{"compound": "V3Co3O", "space_group": "Fd-3m", "method": "r2SCAN meta-GGA", "calculated bandgap energy [eV]": 0.0}
{"compound": "tetragonal Ba3Hf2O7", "space_group": "I4/mmm", "method": "HSE06 hybrid DFT", "calculated bandgap energy [eV]": 5.2}
{"compound": "rhombohedral Mg3Zn(O2)4", "space_group": "R-3", "method": "DD-r²SCANH with spin-orbit coupling", "calculated bandgap energy [eV]": 7.7}
{"compound": "orthorhombic NiO2 (nickel dioxide)", "space_group": "Pnnm", "method": "r2SCAN meta-GGA", "calculated bandgap energy [eV]": 0.0}